First-principles data

* LaPtSn (P-62m): r2SCAN meta-GGA shear modulus 46.9 GPa, Young's modulus 122 GPa
* C14 MgIr2: DFT (PBE) shear modulus 58.6 GPa, Young's modulus 160 GPa
* LaCuSiSe4 (I-4): r²SCAN+rVV10 shear modulus 22.4 GPa, Young's modulus 58.8 GPa
* NaBeSb (P63/mmc): r2SCAN meta-GGA shear modulus 27 GPa, Young's modulus 65 GPa
* TlSnSbSe3 (P63): r²SCAN+rVV10 shear modulus 9.6 GPa, Young's modulus 25.7 GPa
* AlB2-type gadolinium diboride: DFT (PBE) shear modulus 128 GPa, Young's modulus 297 GPa
* LiGd2BeAl2 (C2/m): r2SCAN meta-GGA shear modulus 44.1 GPa, Young's modulus 107 GPa
* Mg2ZnWO6 (R3): r2SCAN meta-GGA shear modulus 74.2 GPa, Young's modulus 194 GPa
* R-manganese dioxide: r2SCAN meta-GGA shear modulus 87 GPa, Young's modulus 220 GPa
* spinel-type beryllium phosphorus nitride: DFT (PBE) shear modulus 249 GPa, Young's modulus 569 GPa
* TiCu4Be (Cmc21): r2SCAN meta-GGA shear modulus 76 GPa, Young's modulus 196 GPa
* β-silver telluride (P21/c): r²SCAN+rVV10 shear modulus 15.7 GPa, Young's modulus 41.3 GPa
* CrTiO4 (Cmmm): DFT (PBE) shear modulus 107 GPa, Young's modulus 274 GPa
* HgAsO3 (P-31m): r²SCAN+rVV10 shear modulus 24 GPa, Young's modulus 66 GPa
* HoCrWO6 (Pna21): r²SCAN+U shear modulus 102 GPa, Young's modulus 258 GPa
* Cu3SbS3 (R3c): r2SCAN meta-GGA shear modulus 20 GPa, Young's modulus 51 GPa